Simulation summary

crystal	space group	theory	result
Cu2SbTe	Amm2	HSE	density of states within about 0.2 eV of the Fermi level 0.318 states/eV per atom; mean Fermi velocity 9.505 10⁵ m/s
MoAl	Cmmm	GGA-PBEsol	density of states within about 0.2 eV of the Fermi level 0.571 states/eV per atom; mean Fermi velocity 6.625 10⁵ m/s; shear modulus (Hill average) 84.69 GPa; Young's modulus (Hill average) 221.2 GPa; Poisson's ratio (Hill average) 0.306; longitudinal speed of sound in a polycrystal 6.661 km/s
Ti3MoCN3	Pmm2	HSE	density of states within about 0.2 eV of the Fermi level 0.336 states/eV per atom
Ta2V2CN	Pm	GGA-PBEsol	density of states within about 0.2 eV of the Fermi level 0.498 states/eV per atom; shear modulus (Hill average) 138.4 GPa; Young's modulus (Hill average) 352.2 GPa; Drude plasma energy (mean over directions) 4.322 eV; resistivity times mean free path, ρλ (mean over directions) 11.41 10⁻¹⁶ Ω m²; Poisson's ratio (Hill average) 0.272
Pt₂Si	Fm3̄m	HSEsol	density of states within about 0.2 eV of the Fermi level 0.469 states/eV per atom; mean Fermi velocity 6.445 10⁵ m/s
ordered HgSe₀.₆Te₀.₄	C2/m	r²SCAN	density of states within about 0.2 eV of the Fermi level 0.398 states/eV per atom
PdAuIn₂	P4/mmm	vdW-DF-cx	density of states within about 0.2 eV of the Fermi level 0.295 states/eV per atom; mean Fermi velocity 9.408 10⁵ m/s
ordered Ba₂As₀.₅P₀.₅	P4/mmm	DFT-LDA	density of states within about 0.2 eV of the Fermi level 0.877 states/eV per atom